PET-OMat-S (machine-learned potential) gives Ag2Br4Hg in I-4 a shear modulus (Hill average) of 4.87 GPa, a Young's modulus (Hill average) of 12.50 GPa, an elastic constant C11 of 13.69 GPa, an elastic constant C12 of 8.80 GPa, an elastic constant C13 of 7.29 GPa and an elastic constant C33 of 12.71 GPa.
PET-OMat-S (machine-learned potential) gives SrLaAuGe in F-43m a shear modulus (Hill average) of 23.90 GPa, a Young's modulus (Hill average) of 61.69 GPa, an elastic constant C11 of 90.19 GPa, an elastic constant C12 of 28.64 GPa, an elastic constant C44 of 20.16 GPa and a Poisson's ratio (Hill average) of 0.291.
r²SCAN gives AlMnSi in I4mm a shear modulus (Hill average) of 154.4 GPa, a Young's modulus (Hill average) of 364.1 GPa, an elastic constant C11 of 344.5 GPa, an elastic constant C12 of 110.8 GPa, an elastic constant C13 of 120.0 GPa and an elastic constant C33 of 313.2 GPa.
GGA-PBEsol gives FeO6OsSr in P312 (remark: doubtful) a shear modulus (Hill average) of 43.60 GPa, a Young's modulus (Hill average) of 115.2 GPa, a largest spin moment on one atom of 1.359 μB, an energy of mixing from SrOs2O6 and SrFe2O6 in the P-31m structure of -73.88 meV/atom, a Poisson's ratio (Hill average) of 0.321 and a longitudinal speed of sound in a polycrystal of 5.212 km/s.
GGA-PBEsol predicts that ordered Rb0.5K0.5CdAs in P-3m1 has a shear modulus (Hill average) of 17.44 GPa, a Young's modulus (Hill average) of 43.35 GPa, an elastic constant C11 of 81.98 GPa, an elastic constant C12 of 35.65 GPa, an elastic constant C13 of 8.98 GPa and an elastic constant C33 of 28.25 GPa.
r²SCAN gives AlCoMnTa in F-43m a shear modulus (Hill average) of 145.7 GPa, a Young's modulus (Hill average) of 360.4 GPa, an elastic constant C11 of 418.5 GPa, an elastic constant C12 of 133.1 GPa, an elastic constant C44 of 147.8 GPa and a Poisson's ratio (Hill average) of 0.237.
MACE-MPA-0 (machine-learned potential) gives AsNaSr in F-43m a shear modulus (Hill average) of 16.76 GPa, a Young's modulus (Hill average) of 42.69 GPa, an elastic constant C11 of 57.50 GPa, an elastic constant C12 of 18.41 GPa, an elastic constant C44 of 15.12 GPa and a Poisson's ratio (Hill average) of 0.274.
SevenNet-0 (machine-learned potential) gives HgZnSeTe in P3m1 a shear modulus (Hill average) of 11.53 GPa, a Young's modulus (Hill average) of 31.65 GPa, an elastic constant C11 of 54.47 GPa, an elastic constant C12 of 34.34 GPa, an elastic constant C13 of 31.27 GPa and an elastic constant C33 of 70.43 GPa.
SevenNet-l3i5 (machine-learned potential) predicts that Al2Bi3Cd3GaTe3 in Cm has a shear modulus (Hill average) of 11.05 GPa, a Young's modulus (Hill average) of 30.03 GPa, a highest zone-centre vibration of the computed cell of 260.1 cm⁻¹, an energy of mixing from CdAlBiTe and CdGaBiTe in the R3m structure of 1.210 meV/atom, a Poisson's ratio (Hill average) of 0.359 and a longitudinal speed of sound in a polycrystal of 2.938 km/s.
GFN1-xTB (tight binding) predicts that B5N4P in I-4m2 has a shear modulus (Hill average) of 272.4 GPa, a Young's modulus (Hill average) of 634.6 GPa, an elastic constant C11 of 719.1 GPa and an elastic constant C12 of 54.32 GPa.
PET-OMAD-S+D3(BJ) (machine-learned potential) predicts that As3PS2Te4 in Cm has a shear modulus (Hill average) of 25.61 GPa, a Young's modulus (Hill average) of 66.16 GPa, a highest zone-centre vibration of the computed cell of 273.9 cm⁻¹, an energy of mixing from Te2As2S and Te2P2S in the R-3m structure of 7.026 meV/atom and a Poisson's ratio (Hill average) of 0.291.
MACE-MPA-0 (machine-learned potential) predicts that Rh5TiZn2 in I4/mmm has a shear modulus (Hill average) of 78.45 GPa, a Young's modulus (Hill average) of 206.3 GPa, an elastic constant C11 of 272.8 GPa, an elastic constant C12 of 130.5 GPa, an elastic constant C13 of 160.7 GPa and an elastic constant C33 of 224.8 GPa.
MACE-MPA-0+D3(BJ) (machine-learned potential) gives Cd3O2S in Cc a shear modulus (Hill average) of 15.40 GPa, a Young's modulus (Hill average) of 43.51 GPa, a Poisson's ratio (Hill average) of 0.413, a longitudinal speed of sound in a polycrystal of 4.202 km/s, a transverse speed of sound in a polycrystal of 1.620 km/s and an elastic Debye temperature of 205.2 K.
SevenNet-l3i5 (machine-learned potential) predicts that Sb5ScY4 in I4/m has a shear modulus (Hill average) of 27.95 GPa, a Young's modulus (Hill average) of 72.70 GPa, an elastic constant C11 of 126.5 GPa, an elastic constant C12 of 37.02 GPa, an elastic constant C13 of 19.74 GPa and an elastic constant C33 of 141.0 GPa.
Stillinger-Weber (force field) gives Cd5S5SeZn in P2 a shear modulus (Hill average) of 37.69 GPa, a Young's modulus (Hill average) of 94.10 GPa, a highest zone-centre vibration of the computed cell of 416.0 cm⁻¹, an energy of mixing from Zn6S5Se and Cd6S5Se in the C222 structure of 8.727 meV/atom, a Poisson's ratio (Hill average) of 0.248 and a longitudinal speed of sound in a polycrystal of 4.786 km/s.
MACE-MPA-0 (machine-learned potential) gives La6IrTe2 in P-62m a shear modulus (Hill average) of 23.17 GPa, a Young's modulus (Hill average) of 61.10 GPa, an elastic constant C11 of 87.13 GPa, an elastic constant C12 of 46.30 GPa, an elastic constant C13 of 39.56 GPa and an elastic constant C33 of 80.92 GPa.
PET-MAD-S 1.6 (machine-learned potential) predicts that CuSScSe2Sr in Cmcm has a shear modulus (Hill average) of 36.02 GPa, a Young's modulus (Hill average) of 89.79 GPa, a Poisson's ratio (Hill average) of 0.246, a longitudinal speed of sound in a polycrystal of 4.663 km/s, a transverse speed of sound in a polycrystal of 2.705 km/s and an elastic Debye temperature of 320.4 K.
HSE gives Ca4PoTe3 in Pm-3m a shear modulus (Hill average) of 24.63 GPa, a Young's modulus (Hill average) of 61.15 GPa, an energy of mixing from CaPo and CaTe in the Fm-3m structure of 4.093 meV/atom, a Poisson's ratio (Hill average) of 0.241, a longitudinal speed of sound in a polycrystal of 3.914 km/s and a transverse speed of sound in a polycrystal of 2.285 km/s.
SevenNet-l3i5 (machine-learned potential) predicts that MoPdSe4 in P21/c has a shear modulus (Hill average) of 24.33 GPa, a Young's modulus (Hill average) of 67.49 GPa, a highest zone-centre vibration of the computed cell of 206.4 cm⁻¹, a Poisson's ratio (Hill average) of 0.387, a longitudinal speed of sound in a polycrystal of 4.316 km/s and a transverse speed of sound in a polycrystal of 1.854 km/s.
PET-MAD-S 1.6+D3(BJ) (machine-learned potential) gives ordered Hf0.2Zr0.8S0.2Se1.8 in Cm a shear modulus (Hill average) of 23.16 GPa, a Young's modulus (Hill average) of 57.15 GPa, a highest zone-centre vibration of the computed cell of 295.0 cm⁻¹, an energy of mixing from Hf5SSe9 and Zr5SSe9 in the Cm structure of -0.562 meV/atom and a Poisson's ratio (Hill average) of 0.234.
HSE predicts that Cs2AlH5 in P4/mmm has a shear modulus (Hill average) of 14.36 GPa, a Young's modulus (Hill average) of 34.26 GPa, an elastic constant C11 of 40.54 GPa, an elastic constant C12 of 0.32 GPa, an elastic constant C13 of 10.22 GPa and an elastic constant C33 of 47.85 GPa.
PET-OMAD-S (machine-learned potential) predicts that ordered Cd0.2Zn0.8S in Imm2 has a shear modulus (Hill average) of 29.91 GPa, a Young's modulus (Hill average) of 78.80 GPa, a Poisson's ratio (Hill average) of 0.317, a longitudinal speed of sound in a polycrystal of 5.046 km/s, a transverse speed of sound in a polycrystal of 2.610 km/s and an elastic Debye temperature of 319.4 K.
BEEF-vdW predicts that ordered Cd0.75Zn0.25S0.25Te0.25Se0.5 in Amm2 has a shear modulus (Hill average) of 14.02 GPa, a Young's modulus (Hill average) of 37.74 GPa, a highest zone-centre vibration of the computed cell of 225.6 cm⁻¹, an energy of mixing from Cd3ZnSTe3 and Cd3ZnSSe3 in the Amm2 structure of 23.08 meV/atom, a Poisson's ratio (Hill average) of 0.346 and a longitudinal speed of sound in a polycrystal of 3.422 km/s.
PET-OMAD-S (machine-learned potential) predicts that AlSc4Zn3 in R-3m has a shear modulus (Hill average) of 42.47 GPa, a Young's modulus (Hill average) of 107.2 GPa, an elastic constant C11 of 151.4 GPa, an elastic constant C12 of 46.09 GPa, an elastic constant C13 of 27.37 GPa and an elastic constant C33 of 170.3 GPa.
PET-MAD-S 1.6 (machine-learned potential) gives Pd4PtRh in C2/m a shear modulus (Hill average) of 49.21 GPa, a Young's modulus (Hill average) of 136.2 GPa, a Poisson's ratio (Hill average) of 0.383, a longitudinal speed of sound in a polycrystal of 4.394 km/s, a transverse speed of sound in a polycrystal of 1.911 km/s and an elastic Debye temperature of 261.3 K.
PET-OMat-S (machine-learned potential) gives Cu3Mo2Pt6W in Cmmm a shear modulus (Hill average) of 93.17 GPa, a Young's modulus (Hill average) of 243.2 GPa, a highest zone-centre vibration of the computed cell of 215.1 cm⁻¹, an energy of mixing from WPt2Cu and MoPt2Cu in the P4/mmm structure of -2.007 meV/atom, a Poisson's ratio (Hill average) of 0.305 and a longitudinal speed of sound in a polycrystal of 4.498 km/s.
SevenNet-l3i5 (machine-learned potential) gives Ge2NbSi2W in C2/m a shear modulus (Hill average) of 94.22 GPa, a Young's modulus (Hill average) of 241.0 GPa, a Poisson's ratio (Hill average) of 0.279, a longitudinal speed of sound in a polycrystal of 5.901 km/s, a transverse speed of sound in a polycrystal of 3.267 km/s and an elastic Debye temperature of 439.5 K.
PET-MAD-S 1.6 (machine-learned potential) gives Pb7Pd7Sn in Pm a shear modulus (Hill average) of 22.53 GPa, a Young's modulus (Hill average) of 61.61 GPa, a highest zone-centre vibration of the computed cell of 167.9 cm⁻¹, an energy of mixing from Pd7Sn8 and Pd7Pb8 in the P2/m structure of 6.239 meV/atom, a Poisson's ratio (Hill average) of 0.367 and a longitudinal speed of sound in a polycrystal of 3.037 km/s.
PET-OMat-S (machine-learned potential) gives HfMnSi2V in C2/m a shear modulus (Hill average) of 86.63 GPa, a Young's modulus (Hill average) of 221.2 GPa, a highest zone-centre vibration of the computed cell of 478.6 cm⁻¹, a Poisson's ratio (Hill average) of 0.277, a longitudinal speed of sound in a polycrystal of 6.005 km/s and a transverse speed of sound in a polycrystal of 3.336 km/s.
r²SCAN+D3(BJ) predicts that ordered In0.25Ga0.75Te0.5S0.5 in Pm has a shear modulus (Hill average) of 16.63 GPa, a Young's modulus (Hill average) of 41.71 GPa, an energy of mixing from Ga2TeS and In2TeS in the R3m structure of 45.81 meV/atom and a Poisson's ratio (Hill average) of 0.254.
PET-MAD-S 1.6+D3(BJ) (machine-learned potential) predicts that ordered Cs0.5NaLi1.5Bi in P3m1 has a shear modulus (Hill average) of 8.08 GPa, a Young's modulus (Hill average) of 20.42 GPa, an elastic constant C11 of 35.15 GPa, an elastic constant C12 of 9.77 GPa, an elastic constant C13 of 2.37 GPa and an elastic constant C33 of 31.71 GPa.
MACE-MPA-0 (machine-learned potential) predicts that ordered Ba0.5Ca0.5AuAs in P-3m1 has a shear modulus (Hill average) of 28.33 GPa, a Young's modulus (Hill average) of 71.50 GPa, an elastic constant C11 of 114.0 GPa, an elastic constant C12 of 41.71 GPa, an elastic constant C13 of 27.87 GPa and an elastic constant C33 of 58.19 GPa.